crystal; symmetry; system; theory; remark; result
orthorhombic SrLaCuS3; Cmcm, No. 63; under uniaxial strain of -0.8% in the [010] direction; r2SCAN; -; volume 23.7 Å3/atom
rhombohedral InBSb2; R3m, No. 160; -; PET-OMat-S (machine-learned potential); -; bulk elastic modulus 46 GPa
hexagonal Mg3Y3PtCu2; P-62m, No. 189; -; r2SCAN; -; "a 7.349 Å; lattice parameter c 4.122 Å; mass per unit volume 5.700 g cm⁻³; avg. NN distance rNN 2.843 Å; minimum first-shell coordination distance d_min of Mg 2.724 Å; maximum first-shell Mg–neighbour separation r_max 3.328 Å"
ZrRuSb; P31m; -; PBEsol; -; E_form -0.59 eV per atom
RuIr8; I4/mmm; -; r2SCAN; -; volume 14.2 Å3/atom
ScIrCoGe; F-43m; on the lattice of ScIrCoSn; PBEsol+DMFT; -; "highest long-lived on-site d-electron moment in the paramagnetic (PM) phase 1.045 μ_B; maximum instantaneous local moment of a d shell 1.627 μ_B; quasiparticle mass renormalization 3.517"
orthorhombic nickel disilicide; Pnnm, No. 58; -; vdW-DF-C09; -; N(E) within ~0.4 eV of EF 0.320 states/eV per atom
Cs2KVF6; Fm-3m; -; LDA; -; magnetization M 0.20 μB per atom
In4B3P7; Imm2; -; r2SCAN; -; mh* (harmonic average over directions) 0.208 mₑ
TiPtS4; P-3m1; -; rev-vdW-DF2; -; N(E) within ~0.2 eV of EF 0.184 states/eV per atom
cubic Na2LiNiH6; Fm-3m, No. 225; external pressure of 6 GPa; r2SCAN; -; volume 7.8 Å3/atom
tetragonal TiLiAu; I4mm, No. 107; at the lattice parameters of TiPdAu; LDA; -; magnetization M 0.00 μB per atom
Fe5Al3; Cmmm; -0.75% uniaxial strain along [001]; BEEF-vdW; doubtful; "reflectivity at 589 nm 58.49 %; real part of the complex refractive index at 589 nm 2.879; k (589 nm) 3.563; real part of the complex refractive index at 193 nm 1.881; k (193 nm) 1.853"
alpha-bismuth(III) oxide; -; under uniaxial strain of -2% in the [100] direction; r2SCAN; -; "maximum first-shell Bi–neighbour separation r_max 2.756 Å; average transverse strain 0.890 %"
monoclinic Fe2Au6Ag; C2/m, No. 12; -; EAM (force field); -; minimum optical phonon frequency ω_min at the Γ point (imaginary modes negative) 53.55 cm⁻¹
RuPtNi2Ge2; P4mm; -; SevenNet-0 (machine-learned potential); -; "elastic stiffness constant C11 177.5 GPa; elastic stiffness constant C12 202.7 GPa; elastic stiffness constant C13 152.8 GPa; elastic stiffness constant C33 210.3 GPa; elastic stiffness constant C44 19.94 GPa"
tetragonal SrPt2AlGe; P4/nmm, No. 129; -; PBEsol; -; bulk elastic modulus 108 GPa
trigonal ZnHgSSe; P3m1, No. 156; ε_biax = -4.5% in the (10-10) plane; M11; -; calculated minimum direct energy gap 5.531 eV
Hf4C3Se; Cmmm; -; rMS-RPBEl; -; N(E) within ~0.2 eV of EF 0.242 states/eV per atom
tetragonal Zn2PbSe4; I-4, No. 82; -; OFR2; -; calculated energy band gap 0.19 eV
cubic PdAgZnAl; F-43m, No. 216; -; optB88-vdW; -; "N(E) within ~0.2 eV of EF 0.281 states/eV per atom; average Fermi velocity 12.16 10⁵ m/s"
monoclinic SrAu2Se2; C2/c, No. 15; -; LDA (VWN); -; calculated minimum direct energy gap 0.565 eV
monoclinic Pt2Pd5; C2/m, No. 12; ε_biax = -1% in the (001) plane; EAM (force field); -; "strain energy 2.411 meV atom⁻¹; mean biaxial stress (tension positive) -2.658 GPa"
monoclinic ordered CoSi0.5Ge0.5; Cm, No. 8; under uniaxial strain of +0.8% in the [001] direction; r2SCAN; -; "a 11.15 Å; b 3.673 Å; lattice parameter c 4.869 Å; mass per unit volume 7.413 g cm⁻³; avg. NN distance rNN 2.339 Å; minimum first-shell coordination distance d_min of Si 2.316 Å"